α-cristobalite SiO2(101) with 4.9 single silanols per nm², C atom (in C2H7HfO3Zn; bonded to 3 H and C) of the adsorbed product of the step Hf-O-H* + ZnEt2 → Hf-O-ZnEt* + C2H6 (earlier: HfCl4 binds at O-H and loses Cl as HCl, then H2O replaces the grafted group's Cl with OH, releasing HCl (three times)), coverage 0.61 per nm² by HSE06 ΔSCF on r2SCAN+rVV10 geometries (remark: its lab check passed, but had no case like this; the product may have lower forms) → C 1s binding energy (referenced to the vacuum level of the adsorbate-free surface, calibrated to one measured line) 290.07 eV
SiH_ads → H_ads + Si_ads on the (211) surface of iridium by RPBE//rev-vdW-DF2 (remark: not checked against measurements) → reaction energy at infinite separation of the adsorbed species -0.31 eV
ion-pair production in the gas phase (e + Ge(NH₂)₂ → Ge(NH₂)⁺ + NH₂⁻ + e) by ωB97M-V//ωB97X-D3(BJ) (remark: not checked against measurements) → minimum energy thermochemically required for the reaction at 0 K 9.68 eV
Cl-covered Si(001)-2×1, strained by +3.0% in its plane, reaction Ge (second layer) + Si (top layer) → Ge (top layer) + Si (second layer) (direct exchange between the top two layers; the two bonded atoms swap places directly, with no adatom or vacancy to help), 2.51 nm² cell by r2SCAN+rVV10 (remark: not checked against measurements) → E_rxn 0.35 eV
cubic SrTiO3 (Pm-3m), Ru on Ti's site by HSE06 → free-to-bound emission linewidth at 300 K (hole capture in charge state 0) 0.66 eV
bare NiSi(010), in the setting Pnma, whose b is the shortest axis, Se atom (bonded to 2 H, and to Ni of the surface) of intact adsorbed H2Se, coverage 0.89 per nm² by r2SCAN on r2SCAN+rVV10 geometries (remark: the thin slab distorts; the surface is metastable, as it has a lower form; at best metastable, as a reacted form is lower) → Bader charge on Se in the ground state 0.21 e, net Bader charge of the core-ionized selenium atom, core-hole charge included 0.11 e, change in adsorbate Bader electron population from the ground state to the core-hole state (overestimates electron transfer) 0.70
InP (F-43m), coherent twin boundary on (111), a rotation twin, under 3% compressive strain along the plane's normal, counting the work against that constant stress by PBEsol on r2SCAN geometries → electron potential-energy step across the fault, towards the cation face 0.015 eV
amorphous ternary oxide containing indium and gallium in a mole ratio of 1 to 2, O atom (bonded to 1 In and 2 Ga at 1.81 to 2.07 Å), pristine, quenched model 2 by HSE06 on r2SCAN geometries (remark: such values missed their lab check; a learned potential made the glass; the sign means little, as η is near 1) → ¹⁷O NMR quadrupolar coupling parameter C_Q 5.28 MHz
S substituting for Cu at the coincidence interface of Al-terminated θ-CuAl2(001) with O-terminated α-quartz SiO2(0001), one solute atom per 1.08 nm², matched at 3:5 surface cells, rotated by 15°, SiO2 strained by 3.5% and -0.4% by r2SCAN (remark: not checked against measurements; an idealized interface, with no sites tried inside the SiO2; the partner has distorted; the solute relaxes over 1 Å off that site) → minimum segregation energy over all sites, relative to a substitutional site in bulk CuAl₂ (negative if bound) -2.39 eV
the first transition state in the aqueous cleavage of the Si-N bond of Si(OSiH3)2(NH2)-NHSiH3 (a cluster model of silicon oxynitride) by OH⁻, 3 further explicit waters, etchant at 1 mol/L, associative path; at this point: Si-O forms by B3LYP-D4/C-PCM → d(Si–N) for the bond to the leaving group 1.709 Å, magnitude of the imaginary frequency ν‡ 71 1/cm, interatomic distance r(Si-O) for the developing bond 2.733 Å, attack angle relative to the bond to the leaving group 76 deg
fully H-covered 4H-SiC(0001) (one adatom on each surface Si site), O atom (in H3O4Ru; bonded to Ru) of reacted RuO4 (split into ORu (on C and Si) and 3 × OH (with H from the slab, on Si)), coverage = 1.02/nm2 by HSE06 ΔSCF on r2SCAN+rVV10 geometries (remark: not checked against measurements; other products may be lower) → O 1s core-level shift (CLS) from the line of O bound to Ru in gas-phase RuO₄ -5.45 eV
Mo(110)-(2×1) with 0.5 ML of O in threefold hollow sites, F atom (bonded to B, and to Mo of the surface) of intact adsorbed BF3, coverage = 0.89/nm2 by PBEsol ΔSCF on r2SCAN+rVV10 geometries (remark: its lab check passed, but had no case like this) → F 1s core-level binding energy relative to EF (calibrated against one experimental peak) 685.45 eV